Calculated properties

Pd₄AuIn(100) in #12, 16.8 Å film | r²SCAN+SOC (remark: doubtful: it includes the strain energy of another functional's geometry) | surface energy: 1.58 J/m2
Sc₃PtGa₂Al₃(10-10) in #189, 11.5 Å film | HSE06 hybrid DFT (remark: doubtful: it includes the strain energy of another functional's geometry) | surface energy: 1.79 J/m2
Ba₂Pt₄InSn(10-10) in #164, 4.0 Å film | SevenNet-0 (machine-learned potential) | surface energy: 0.86 J/m2
HfZrN2 in Pmmn, (100) surface, 14.1 Å film | r2SCAN meta-GGA | surface energy: 2.61 J/m2
BaMgAu(101) in #129, 11.9 Å film | vdW-DF3-opt1 (remark: doubtful: it includes the strain energy of another functional's geometry) | surface energy: 0.72 J/m2
WCu₄Al₃(110) in #123, 9.7 Å film | HSE06 hybrid DFT (remark: doubtful: it includes the strain energy of another functional's geometry) | surface energy: 1.28 J/m2
NbVB(100) in #139, 4.9 Å film | DFT (PBEsol) | surface energy: 3.50 J/m2
Zr₃In(0001) in #194, 10.3 Å film | HSE06 hybrid DFT (remark: doubtful: it includes the strain energy of another functional's geometry) | surface energy: 1.73 J/m2
RbAgO₂(100) in #15, 9.8 Å film | r²SCAN+D3(BJ) | surface energy: 0.58 J/m2
MgZn2N2 in P-3m1, (11-20) surface, 9.9 Å film | PET-OMat-S (machine-learned potential) | surface energy: 1.34 J/m2
Rh₅Zn(101) in #123, 13.1 Å film | DFT (PBEsol) | surface energy: 2.56 J/m2
Sc₂Pt₄AlGe(010) in #38, 5.3 Å film | r²SCAN+SOC (remark: doubtful: it includes the strain energy of another functional's geometry) | surface energy: 1.80 J/m2
TaPt2Ni in Pmmn, (100) surface, 6.6 Å film | r²SCAN+rVV10 | surface energy: 2.53 J/m2
Pd₂P(311) in #225, 8.5 Å film | vdW-DF3-opt2 (remark: doubtful: it includes the strain energy of another functional's geometry) | surface energy: 1.32 J/m2
Mn2Fe3Pt2Ni3 in P4mm, (110) surface, 5.5 Å film | HSE06 hybrid DFT (remark: not the ground state; doubtful: it includes the strain energy of another functional's geometry) | surface energy: 1.79 J/m2
LuNiAl₂(001) in #63, 16.9 Å film | HSE06 hybrid DFT (remark: doubtful: it includes the strain energy of another functional's geometry) | surface energy: 1.98 J/m2